A surface Ta atom (bonded to 5 N, and to Cl and Mo of the adsorbate; 0.4 Å below the adsorbate-free surface's top heavy atom; one of 2 alike) beside intact adsorbed MoCl5 on distorted cubic TaN(100) without adsorbates (adsorbed at an areal density of 0.65/nm²) was studied in r²SCAN on r²SCAN+rVV10 geometries (remark: the thin slab distorts; the surface is metastable, as it has a lower form; may be in another magnetic state), where its Bader charge of Ta (ground state) equals 1.94 e and its Bader charge of Ta (with the core hole, counting its charge) equals 1.45 e.